First-principles data

Calculations on GeSi3 [P3m1] (+1.6% uniaxial strain along [0001], other dimensions held) with GGA-PBEsol yield a lowest optical phonon frequency at Γ (imaginary shown as negative) of 86.48 1/cm.
With GGA-PBE, we obtain for Pt2Cu2Al [I4/mmm, #139] (same cell size and shape as Co2Cu2Al) a density of states within about 0.2 eV of the Fermi energy of 0.238 states/eV per atom.
Calculations on Ni2Cu3Al3 [C2/m] with vdW-DF-cx yield a density of states within about 0.2 eV of the Fermi energy of 0.343 states/eV per atom.
Calculations on Cd4Hg2SeS5 [P3m1, #156] (+4.5% (11-20) biaxial strain) with GGA-PBE yield an average in-plane normal stress (+ tensile, − compressive) of 3.422 GPa.